Simulation summary

| Formula | Space group | System | Functional | Average volume per atom [Å³ per atom] |
|---|---|---|---|---|
| monoclinic ZnTlI₃ | C2/m, #12 | - | r2SCAN+rVV10 | 38.1 |
| orthorhombic Sn₃Sc₄Ge | Pmm2, #25 | under uniaxial strain of -1% in the [001] direction | DFT-PBEsol | 21.7 |